According to hybrid DFT (HSE06), a near-interface Ge dangling bond with three Ge back-bonds at GeO₂/Ge(111) (in the germanium, 1.0 Å away from interface 1) (remark: one site in one model) has a net magnetic moment (spin only) in charge state +1 of 0.00 Bohr magnetons, a d(Ge–Ge), shortest bond of the Ge atom, q = +1 of 2.4 Å and a q_IAO(Ge), charge state +1 of 0.28 e.

At the hybrid DFT (HSE06) level, Hf_Se in free-standing monolayer 1T-HfSe₂ (remark: the same atoms are lower as another defect; such sites, shapes and spins missed their lab check) shows a total spin magnetisation (q = +2) of 0.0 Bohr magnetons, a total spin magnetisation (q = +1) of 1 Bohr magnetons, a total spin magnetisation (q = -1) of 1 Bohr magnetons and a total spin magnetisation (q = -2) of 0.0 Bohr magnetons.